{"formula": "(110) cubic BaNbO3 surface", "case": "terminated by a half layer of O, with BaNbO beneath", "xc": "r2SCAN", "work function [eV]": 2.98}
{"formula": "(01-11) Ba5V5O14 surface", "sg": "#164", "case": "Ba-terminated, with Ba and O beneath", "xc": "r2SCAN", "work function [eV]": 1.98}
{"formula": "CuV6O15", "sg": "P-1", "case": "(011) surface, ending in 2 O over Cu", "xc": "r2SCAN", "work function [eV]": 5.85}
{"formula": "(100) V2C surface", "sg": "#62", "case": "V-terminated, with C beneath", "xc": "r2SCAN", "work function [eV]": 3.26}
{"formula": "(001) La3Sn7 surface", "sg": "#65", "case": "terminated by 2 Sn (out of 5 Sn), with La3Sn2 beneath", "xc": "r2SCAN", "work function [eV]": 3.90}
{"formula": "(101) Y4Ni3Pt surface", "sg": "#6", "case": "Y-terminated, with Y, Ni and Ni beneath", "xc": "r2SCAN", "work function [eV]": 2.62}
{"formula": "(110) Ta3W surface", "sg": "#123", "case": "terminated by 2 Ta, with TaW beneath", "xc": "r2SCAN", "work function [eV]": 3.84}
{"formula": "TbOsGa3", "sg": "Pm-3m", "case": "(111) surface, ending in 3 Tb over 3 Ga", "xc": "r2SCAN", "work function [eV]": 2.68}